We ran HSE06 ΔSCF on r²SCAN+rVV10 geometries on a surface Ga atom (bonded to 2 As, and to F of the adsorbate; 0.3 Å below the adsorbate-free surface's top heavy atom) beside reacted NF3 (split into FN (on As and Ga) and 2 × F (on Ga)) on clean GaAs(110) (adsorption density 0.74 nm⁻²) (remark: its lab check passed, but had no case like this; other products may be lower) and found that its Ga 2p3/2 CLS relative to the substrate component is 0.47 eV. When a surface Ga atom (bonded to 4 O; 4.7 Å below the adsorbate-free surface's top heavy atom) beside the adsorbed product of the step O-H* + O-AlMeCl* → (O)2AlCl* + CH4 (earlier: AlMe2Cl monomer binds at O-H and loses Me as CH4) on a-InGaZnO4 with OH coverage of 6.9 nm⁻² (adsorption density 0.86 nm⁻²) is calculated with r²SCAN ΔSCF on r²SCAN+rVV10 geometries (remark: its lab check passed, but had no case like this; one small patch, and a learned potential made the glass; the surface is metastable, as it has a lower form; the product may have lower forms), the Ga 2p3/2 CLS relative to the substrate component is -0.21 eV, the Ga 2p3/2 BE shift from the substrate line (initial-state part only) is -0.31 eV and the screening component of the substrate-referenced gallium 2p3/2 binding-energy shift is 0.10 eV. We ran HSE06 ΔSCF on r²SCAN+rVV10 geometries on a surface Ga atom (bonded to 3 N, and to O of the adsorbate; level with the adsorbate-free surface's top heavy atom; Ga-N 1.85 to 1.98 Å, Ga-adsorbate O 1.89 Å) beside reacted hexafluoroacetylacetone (enol) (split into C5HF6O2 (on Ga and N) and H (on N)) on clean GaN(10-10) (adsorption density 1.01 nm⁻²) (remark: its lab check passed, but had no case like this; other products may be lower) and found that its Ga 2p3/2 CLS relative to the substrate component is 0.06 eV. We ran HSE06 ΔSCF on r²SCAN+rVV10 geometries on a Ga atom (in C2H6Ga; bonded to 2 C, and to 2 O of the surface) of the adsorbed product of the step O-H* + GaMe3 → O-GaMe2* + CH4 on hydroxyl-covered m-ZrO2(-111) with terminal OH at 2.3/nm², bridging OH at 2.3/nm² and H2O at 2.3/nm² (adsorption density 0.75 nm⁻²) (remark: not checked against measurements; the product may have lower forms) and found that its Ga 2p3/2 core-level shift (CLS) from gallium coordinated to 3 C in an isolated GaMe3 molecule is -1.40 eV.